{"formula": "Hf3Rh", "sg": "Fm-3m", "xc": "DFT-PBEsol", "ΔH_f [eV per atom]": -0.21}
{"formula": "Sn6S5Se", "sg": "C2/m", "xc": "optB88-vdW", "remark": "doubtful: it includes the strain energy of another functional's geometry", "ΔH_f [eV per atom]": -0.58}